DFT results

compound  system  functional  remark  result
amorphous InGaZnO_x (In/Ga/Zn molar ratio 4/1/1)  Zn atom (neighbours O at 1.90, 1.96, 2.02 and 2.08 Å; nearest metal Ga at 2.93 Å; 3.48 Å from the defect) at interstitial H (charge +1; as a hydroxyl; nearest metals Zn at 2.3 Å, In at 2.6 Å, Ga at 2.7 Å, In at 2.7 Å and In at 2.9 Å)  r²SCAN ΔSCF  not checked against measurements; a learned potential made the glass; includes a lasting rearrangement of the glass; without the cell's charged background, about 0.2 eV higher per unit of positive charge  core-electron binding energy shift ΔCEBE of Zn 2p from the Zn mean in the defect-free film 0.36 eV
TiO2 with a rutile-type crystal structure  (001) film at 0% biaxial strain, space group I212121, the ideal rutile cell's axes a ≤ b, single domain at 0 K and fixed strain  DFT-PBEsol  the same calculation in r2SCAN+rVV10 missed its lab check; its symmetry isn't settled; undoped rutile TiO2 comes out much too soft  secant permittivity along the film normal between ±1 MV/cm 415; field-induced polarization perpendicular to the film at 1 MV/cm 36.66 μC cm⁻²; dielectric energy storage density under a field of 1 MV/cm perpendicular to the film 11.60 J/cm³
gas-phase DEA channel GeCl(OH) + e⁻ → GeCl⁻ + OH  -  r²SCAN-D4//ωB97X-D3(BJ)  not checked against measurements  minimum energy thermochemically required for the reaction at 0 K 2.99 eV
pair of neutral Ge and In atoms in vacuum  vs. Ecm, classical scattering on the repulsive part of V(r), lowest state found  scalar-relativistic LDA  not checked against measurements  σm at 100 eV 4.45 Å²; σm at 300 eV 2.89 Å²; σm at 1000 eV 1.61 Å²
amorphous In-Ga-Zn oxide (In:Ga:Zn = 1:3:2)  In atom (neighbours O at 2.12, 2.12, 2.15, 2.18 and 2.20 Å; nearest metal Ga at 2.97 Å; 3.4 Å from the defect) at an O vacancy holding two H (charge +1; as two H on metals; the missing O was bonded to 1 In, 1 Ga and 2 Zn; nearest metals Ga at 1.7 Å, Zn at 1.9 Å, Zn at 2.3 Å, In at 2.8 Å and Zn at 3.5 Å)  LAK on r²SCAN geometries  a learned potential made the glass; this form is never the stable one in HSE06  spin-up minus spin-down s-electron count in the atomic PAW sphere -0.001 electrons; p spin population ρp inside the atom's PAW sphere 0.000 electrons; on-site d spin population (PAW sphere) 0.001 electrons
amorphous Ga-Zn oxide (Ga:Zn = 2:1)  O atom (bonded to 1 Ga and 2 Zn at 1.83 to 1.95 Å), defect-free, quenched sample 2  HSE06 on r²SCAN geometries  such values missed their lab check; a learned potential made the glass  C_Q(¹⁷O) 5.69 MHz
amorphous InGaZnO_x (In/Ga/Zn molar ratio 2/1/1)  O atom (bonded to 3 In at 2.05 to 2.17 Å), defect-free quenched configuration #2  DFT-r2SCAN  such values missed their lab check; a learned potential made the glass  C_Q(¹⁷O) -2.22 MHz; EFG asymmetry parameter η 0.84
a free-standing (100) film of 8 cation layers cut from tetragonal (P42/nmc) ZrO2  indexed on a 3.6 × 3.6 × 5.2 Å cell, at +1.5% biaxial strain, bare  r²SCAN+rVV10  this method missed its lab check; it may have no barrier to the lower form; only metastable  deviation of the cation interplanar spacing d_1,2 from its bulk value (planes indexed from the surface, averaged over the two film surfaces) -17.9 %; deviation of the cation interplanar spacing d_2,3 from its bulk value (planes indexed from the surface, averaged over the two film surfaces) 11.6 %; deviation of the cation interplanar spacing d_3,4 from its bulk value (planes indexed from the surface, averaged over the two film surfaces) -5.9 %; deviation of the cation interplanar spacing d_4,5 from its bulk value (planes indexed from the surface, averaged over the two film surfaces) 6.5 %
a rearranged form of amorphous SiO2 with OH, after replacing 4.1 OH per nm² by Cl  1.45 nm² cell  r²SCAN+rVV10  a rebuilt layer, which a real surface needn't reach; from a provisional projection; one patch of a glass that a learned potential made  initial mean ICOHP of intact Si–O backbonds, surface Si later bonded to 1 added Cl -8.86 eV; back-bond strength as mean ICOHP after modification, intact Si–O bonds of surface Si bonded to 1 added Cl -8.76 eV
bare TiN(100)  trimethylindium adsorbed, 1.16 nm² cell  r²SCAN+rVV10  -  change in the cell's dipole moment on adsorption (positive if its positive end points outward) -0.12 e Å; Φ(with adsorbate) − Φ(without adsorbate) 0.17 eV; adsorption-energy ZPE correction 0.04 eV; ΔS_ads (harmonic, 250 °C, 1 bar) -193 J/(mol K)
gaseous CH3CO⁻  singlet, anion of: acetyl radical  ωB97X-D3(BJ)  -  zero-point energy 1.119 eV; harmonic frequency of the softest vibrational mode 113 cm-1; ω_max (harmonic) 3077 cm-1
Si–N bond cleavage in the silicon oxynitride cluster model Si(OSiH3)3-NHSiH3 by F⁻ in aqueous solution  associative pathway, 3 additional explicit waters, etchant concentration 1 mol/L  ωB97M-V/C-PCM//B3LYP-D4  this method missed its lab check  Gibbs free energy of association of the separated reactants into the reactant complex at 25 °C 33.9 kJ/mol; free energy of TS1 (Si–O formation with H transfer) relative to the isolated reactants at 25 °C 74.0 kJ/mol; ΔG of the first intermediate (adduct) vs. separated reactants at 25 °C 54.8 kJ/mol; Gibbs free energy of TS2 (2 H transfers) relative to the separated reactants at 25 °C 82.6 kJ/mol; ΔG(IM2) relative to isolated reactants (adduct, T = 25 °C) 32.1 kJ/mol; G(TS3, Si-F forming) − G(separated reactants) at 25 °C 71.9 kJ/mol